First-principles data

## Ba5P4 (barium phosphide) in Cmce, Ba-site La (14-fold site), 1 out of 20
r²SCAN results
calculated largest eigenvalue gap in the neighborhood of the Fermi level: 0.670 eV
calculated energy separation between the highest filled and lowest empty states: 0.322 eV

## CsKZnSn in Ama2, neutral Zn vacancy, 32-atom cell
HSE results
calculated largest eigenvalue gap in the neighborhood of the Fermi level: 0.402 eV
calculated energy separation between the highest filled and lowest empty states: 0.402 eV